Simulation summary

r²SCAN+rVV10 gives Pm-3m AuZn(100) on C2/m Sc2Si2O7(010) a shortest interfacial contact distance of 1.98 Å and an interface dipole of 1.81 eV. r²SCAN+rVV10 with HSE06 band edges predicts that P-6m2 LiPd (10-11)/P63mc ZnO (10-10) (remark: this method failed a lab check: a barrier's change between two metals on one substrate) has a barrier height ΦBn of -0.02 eV and a barrier height ΦBp of 2.54 eV. r²SCAN predicts that Al3Si on amorphous HfO2 (remark: a learned potential made the glass; this method failed a lab check: effective work function on HfO₂) has an EWF of 3.566 eV. r²SCAN with HSE06 band edges gives Ti3Rh5 in contact with Ge (111) (remark: this method failed its lab check) a barrier height ΦBn of 0.65 eV and a barrier height ΦBp of 0.00 eV. HSE06 with spin–orbit coupling predicts that the AlP/AlP0.75As0.25 heterojunction (substrate: GaAs(001)) has a conduction band offset ΔEc (positive if lower in AlP) of 0.092 eV, a valence band offset ΔEv (positive if lower in AlP0.75As0.25) of -0.109 eV, a calculated band gap Eg of AlP of 1.886 eV and a calculated band gap Eg of AlP0.75As0.25 of 1.870 eV. r²SCAN+rVV10 predicts that a film of Fm-3m TiC (100) on I4/m Ba2CaWO6 (110) has a shortest interfacial contact distance of 2.08 Å and an interface dipole of 1.01 eV. r²SCAN+rVV10 predicts that a film of P42/nmc HfO2 (001) (distorted by relaxation) on Pnma NiSi (001) (remark: this method missed its lab check) has an out-of-plane static permittivity of the film's bulk crystal of 16.9 and a clamped-ion bulk permittivity of the film material in the film thickness direction of 4.48. r²SCAN+rVV10 with HSE06 band edges gives Pm-3m YMg(110) on Fdd2 Sr3P4(010) (remark: this method failed a lab check: a barrier's change between two metals on one substrate) a barrier height ΦBn of 0.20 eV and a barrier height ΦBp of 1.30 eV.